Calculated properties

Within optPBE-vdW, CrAlS3 (space group Cmc2_1) is found to have a heat of formation of -1.06 eV/atom. Within HSE06, Hf2PdPt5 (space group I4/mmm) is found to have a heat of formation of -1.24 eV/atom. InAl4Sb5 (space group I-4) was studied in PET-OMAD-S (machine-learned potential), where its heat of formation equals -0.11 eV/atom. Within r²SCAN+D4, In4Al2NSb2As3 (space group Pm) (remark: doubtful: it includes the strain energy of another functional's geometry) is found to have a heat of formation of -0.21 eV/atom. HfSnSe4 (space group C2/m) was studied in OFR2 (remark: doubtful: it includes the strain energy of another functional's geometry), where its heat of formation equals -0.87 eV/atom. ordered FeAl0.75Ga0.25Ge (space group I4mm) was studied in SevenNet-l3i5 (machine-learned potential), where its heat of formation equals -0.24 eV/atom. Within r²SCAN+D3(BJ), Ag6S2Se (space group I4/mmm) (remark: doubtful: it includes the strain energy of another functional's geometry) is found to have a heat of formation of -0.07 eV/atom. TaRuN2 (space group P321) was studied in PBEsol, where its heat of formation equals -0.38 eV/atom. Within PBEsol, CdRhPdZn (space group F-43m) is found to have a heat of formation of -0.34 eV/atom. Within PBEsol, K2TlInI4 (space group P2/m) is found to have a heat of formation of -1.13 eV/atom. GaAlB2P4 (space group Cm) was studied in PBEsol, where its heat of formation equals -0.29 eV/atom. Within r²SCAN+D3(BJ)-ATM, ZnAl2O4 (space group Cmcm) is found to have a heat of formation of -2.76 eV/atom. As measured, ZnAl2O4 (cubic, Fd-3m) has a formation enthalpy of -2067 kJ/mol. Within PBEsol+D3(BJ), ordered Cs1.5Rb0.5CuP (space group Pm) is found to have a heat of formation of -0.36 eV/atom. CsNbS2 (space group P-6m2) was studied in LDA, where its heat of formation equals -1.35 eV/atom. PdGa2 (space group I4/mcm) was studied in PBEsol, where its heat of formation equals -0.44 eV/atom. Within PBEsol, Sr2BiTaO6 (space group R-3) is found to have a heat of formation of -2.60 eV/atom.